Simulation summary

| crystal | symmetry | case | method | remark | result |
|---|---|---|---|---|---|
| L11 NiCu | - | Au replacing Cu, 25% Au-doped | PBEsol | doubtful | spin polarisation near the Fermi level -26.19 %; net spin moment of the cell 1.065 μB |
| Bi2Se | P-3m1 | Mo substituting for Bi (site 2 of 4), 12.5% Mo | PW91 | - | spin polarisation near the Fermi level 17.13 % |
| hcp ruthenium | - | Co on a lattice site, sublattice concentration 1/36 | PBE | doubtful | spin polarisation near the Fermi level -0.30 % |
| V₂HfMoO₈ | #65 | Ni replacing vanadium, sublattice concentration 1/4 | PBE | - | spin polarisation near the Fermi level 49.05 %; largest spin moment on one atom 1.294 μB |